DFT results

According to HSE06 on r2SCAN geometries, an O atom (bonded to 1 In, 1 Ga and 1 Zn; 3.67 Å from the defect) at interstitial H (charge -1; as H on metal; nearest metals Ga at 1.5 Å, Ga at 3.6 Å, Ga at 3.6 Å and Zn at 3.9 Å) in a-InGaZnO4 (low density, 4.75 g/cc) (remark: such values missed their lab check; a learned potential made the glass; usually not the lowest form at this charge) has a nuclear quadrupole coupling constant C_Q of ¹⁷O of 3.62 MHz.